DFT results

## C2/c Nb2O5(100) on R-3m Sr3P2O8(01-12), fit 2
r2SCAN+rVV10 with HSE06 band edges results
valence band offset E<sub>v</sub>(Nb<sub>2</sub>O<sub>5</sub>) − E<sub>v</sub>(Sr<sub>3</sub>P<sub>2</sub>O<sub>8</sub>): 0.0253 eV
conduction band offset E<sub>c</sub>(Nb<sub>2</sub>O<sub>5</sub>) − E<sub>c</sub>(Sr<sub>3</sub>P<sub>2</sub>O<sub>8</sub>): -3.40 eV

## Bi<sub>5</sub>MgLa<sub>3</sub> in P6<sub>3</sub>/mcm
r²SCAN results
W<sub>ad</sub> on MgO(001) (r2SCAN): 0.28 J/m^2
interfacial excess energy per unit area in contact with MgO(001) at the r²SCAN level: 1.28 J/m^2
r2SCAN wetting ratio W<sub>a</sub>/W<sub>c</sub> on MgO(001) substrates: 0.30

## YP(100)/body-centered cubic W(100) interface
r2SCAN+rVV10 results
interfacial work of separation: 2.85 J/m^2
shortest distance across the interface: 2.45 Å
contact potential V<sub>c</sub>: -0.449 eV

## Fddd SrN6(011) on F-43m LiAlSi(110)
r2SCAN+rVV10 with HSE06 band edges results
valence band offset E<sub>v</sub>(SrN<sub>6</sub>) − E<sub>v</sub>(LiAlSi): -3.63 eV
conduction band offset E<sub>c</sub>(SrN<sub>6</sub>) − E<sub>c</sub>(LiAlSi): 0.819 eV